Simulation summary

r2SCAN meta-GGA run on zinc at a Σ = 7 (111) twist boundary in an fcc copper bicrystal, Γ = 1/1.16 atoms/nm² (remark: this method missed its lab check) finished: segregation energy from a substitutional site in bulk Cu (negative if bound) (most stable site) = -0.06 eV